{"formula": "single phosphorus atom on the (0001) face of rhenium", "xc": "r²SCAN+rVV10", "distance to the nearest Re atom (at its lowest site) [Å]": 2.36, "height above the clean surface's outermost atom (at its lowest site) [Å]": 1.73, "Bader charge (at its lowest site) [e]": -0.47, "magnitude of its Hirshfeld spin moment (at its lowest site) [μB]": 0.00, "energy in the hcp hollow less that in the fcc hollow [eV]": -0.001}